{"compound": "ZrNiCuAl", "space_group": "F-43m", "system": "Ga substituting for Al, 1 in 8", "method": "HSE06", "density of states within about 0.4 eV of the Fermi level [states/eV per atom]": 0.318}
{"compound": "monoclinic NbPtS3Se", "space_group": "Pm, #6", "system": "neutral S monovacancy (site 1 of 3), simulation box of 24 atoms", "method": "rev-vdW-DF2", "density of states within about 0.4 eV of the Fermi level [states/eV per atom]": 0.360}
{"compound": "rhombohedral Al3B4N6As", "space_group": "R3m, #160", "system": "P-on-N substitution (site 1 of 6), with 4.17% phosphorus", "method": "PBEsol", "density of states within about 0.4 eV of the Fermi level [states/eV per atom]": 0.052}
{"compound": "ZrSnS2Se2", "system": "Al-on-Sn substitution in a sheet, in-plane strain ε_xx = ε_yy = -0.5%, 25% Al", "method": "LDA", "density of states within about 0.4 eV of the Fermi level [states/eV per atom]": 0.328}
{"compound": "hexagonal CaCu2Ga3", "space_group": "P6/mmm, #191", "method": "HSE06", "density of states within about 0.4 eV of the Fermi level [states/eV per atom]": 0.207}
{"compound": "rhombohedral Sb3Se4", "space_group": "R-3m, #166", "system": "P-on-Se substitution (3-fold site), substitution level 1/16", "method": "HSE06+D3(BJ)", "density of states within about 0.4 eV of the Fermi level [states/eV per atom]": 0.330}
{"compound": "hexagonal HfZrCGe", "space_group": "P-6m2, #187", "system": "neutral Zr-on-Ge antisite defect (next to 6 Hf), simulation box of 32 atoms", "method": "PBEsol", "density of states within about 0.4 eV of the Fermi level [states/eV per atom]": 0.407}
{"compound": "IrPd7", "space_group": "Fm-3m", "method": "PBEsol", "density of states within about 0.4 eV of the Fermi level [states/eV per atom]": 1.617}